Simulation summary

Calculations on VN (vanadium nitride) (I4_1md) with HSE06 yield a computed band gap of 0.39 eV. When VN (NaCl type, Fm-3m) is measured, the band gap is 0 eV (a metal, no gap). With r²SCAN+rVV10, we obtain for CaPuI6 (R-3) a computed band gap of 0.44 eV.